Computed values

r²SCAN ΔSCF on r²SCAN+rVV10 geometries predicts that a surface Ga atom (bonded to 4 O; 2.5 Å below the surface's top heavy atom) of bare non-crystalline InGaZnO₄ (remark: its lab check passed, but had no case like this; one small patch, and a learned potential made the glass) has a gallium 2p3/2 core-electron binding energy shift (ΔCEBE) from the same level in the substrate of -0.33 eV, a Ga 2p3/2 CLS in the initial-state approximation, relative to the substrate peak of -0.59 eV and a final-state component of the Ga 2p3/2 CLS (referenced to the substrate line) of 0.26 eV.
transition-state theory on r²SCAN+rVV10 gives the reaction O-H* + MoCl5 → O-MoCl4* + HCl at a full inhibitor layer of tris(dimethylamino)(methyl)silane (bound by SiMe(NMe2)3 + H* → SiC5H15N2* + C2H7N; 1.4 per nm²), less one molecule per cell, on a-SiO₂ (4.1 OH/nm²) (lateral cell area 1.45 nm², under 10 Pa of gas) (remark: not checked against measurements; one patch of a glass that a learned potential made; the slab has a lower form; with estimated vibrations) an Arrhenius activation energy referenced to the adsorbed state at 400 °C of 0.83 eV, a base-10 logarithm of the Arrhenius A factor for reaction from the adsorbed precursor state in s⁻¹ at 400 °C of 13.2, a log10 k_fwd (k_fwd in s⁻¹, adsorbed reactant) at 400 °C of 7.0, a log10(k_−1/s⁻¹) for the reverse step at 400 °C of 9.3, a −k_B d ln k_des/d(1/T) of the gaseous product at 400 °C of 0.25 eV and a log10(A_des / s⁻¹) for the gaseous product at 400 °C of 14.3.